Computed values

[DD-r²SCAN] 4H-SiC (P63mc), F dopant on a C site paired with a vanadium dopant on a Si site, lowest-energy configuration for each charge state (remark: not checked against measurements): lowest principal value of the elastic dipole tensor for q = -1, EF = E_VBM (positive = expansive) = -0.9 eV, P2 (principal elastic dipole components ordered P1 ≤ P2 ≤ P3, positive = expansive), q = -1, EF = E_VBM = 6.6 eV, largest elastic dipole eigenvalue at charge -1, Fermi energy at the valence-band maximum (positive if the lattice expands) = 38.2 eV
[DD-r²SCAN] monoclinic HfO2 (P21/c), Sn-Li pair (Sn_Hf–Li_i), lowest-energy configuration for each charge state (remark: not checked against measurements): lowest principal value of the elastic dipole tensor for q = +1, EF = E_VBM (positive = expansive) = -3.3 eV, P2 (principal elastic dipole components ordered P1 ≤ P2 ≤ P3, positive = expansive), q = +1, EF = E_VBM = 5.1 eV, largest elastic dipole eigenvalue at charge +1, Fermi energy at the valence-band maximum (positive if the lattice expands) = 7.5 eV
[HSE06 hybrid DFT] α-Al2O3 (R-3c), Hf on Al's site next to Mg on Al's site, in its lowest form at each charge (remark: the supercell may bias an open shell's anisotropy; not checked against measurements): lowest principal value of the elastic dipole tensor for q = -1, EF = E_VBM (positive = expansive) = 13.0 eV, P2 (principal elastic dipole components ordered P1 ≤ P2 ≤ P3, positive = expansive), q = -1, EF = E_VBM = 33.3 eV, largest elastic dipole eigenvalue at charge -1, Fermi energy at the valence-band maximum (positive if the lattice expands) = 33.3 eV
[DD-r²SCAN] diamond cubic Si (Fd-3m), C on Si's site next to Te on Si's site, in its lowest form at each charge: P_min (q = 0), lowest principal value of the elastic dipole tensor Pij (P > 0 for expansion) = -11.0 eV, median of the three elastic dipole tensor eigenvalues for the defect with charge 0 (positive when the crystal tends to expand) = -11.0 eV, largest eigenvalue of the defect force-dipole tensor at charge 0 (positive when the defect expands the lattice) = 8.8 eV
[r2SCAN meta-GGA] w-AlN, Ca-Mg pair (Ca_Al–Mg_Al), lowest-energy configuration for each charge state (remark: not checked against measurements): lowest principal value of the elastic dipole tensor for q = -1, EF = E_VBM (positive = expansive) = 10.4 eV, P2 (principal elastic dipole components ordered P1 ≤ P2 ≤ P3, positive = expansive), q = -1, EF = E_VBM = 28.6 eV, largest elastic dipole eigenvalue at charge -1, Fermi energy at the valence-band maximum (positive if the lattice expands) = 28.6 eV
[DD-r²SCAN] wurtzite GaN, Mn-vacancy pair (Mn_Ga–Vac_N), lowest-energy configuration for each charge state (remark: not checked against measurements): lowest principal value of the elastic dipole tensor for q = +1, EF = E_VBM (positive = expansive) = -8.6 eV, P2 (principal elastic dipole components ordered P1 ≤ P2 ≤ P3, positive = expansive), q = +1, EF = E_VBM = 2.7 eV, largest elastic dipole eigenvalue at charge +1, Fermi energy at the valence-band maximum (positive if the lattice expands) = 3.1 eV